{"formula": "MnCuRbTeS", "sg": "C222₁", "xc": "DFT (LDA)", "remark": "not the ground state; doubtful: it includes the strain energy of another functional's geometry", "formation energy from the elements [eV/atom]": -0.4}
{"formula": "RhRuZrHf", "sg": "F-43m", "case": "neutral Hf_Zr, 32-atom cell", "xc": "r2SCAN+SOC", "DOS near EF (about ±0.4 eV) [states/eV per atom]": 0.733}
{"formula": "BiYO₂I₂", "case": "Te_I (next to 1 Bi, 4 I, 4 O and 4 Y) in a sheet, 1 in 8", "xc": "DFT (LDA)", "calculated energy of the lowest unoccupied state relative to the highest occupied state [eV]": 0.000}
{"formula": "Ca₃PClI₂", "sg": "P4/mmm", "xc": "WC", "volume per atom [Å³ per atom]": 30}
{"formula": "ordered Mo₀.₅W₁.₅S₃", "sg": "Pm", "xc": "DFT-PBEsol", "volume per atom [Å³ per atom]": 16}
{"formula": "Al₄AuRu₃", "sg": "Pmmm", "xc": "r2SCAN+rVV10", "DOS near EF (about ±0.4 eV) [states/eV per atom]": 0.239}
{"formula": "TiSiSb", "sg": "P4/nmm", "xc": "PET-OMAD-S (machine-learned potential)", "volume per atom [Å³ per atom]": 17}
{"formula": "AlZn₃Y₄", "sg": "R-3m", "case": "Mg_Zn (site 2 of 2), 16.7% Mg", "xc": "DFT (LDA)", "DOS near EF (about ±0.4 eV) [states/eV per atom]": 0.834}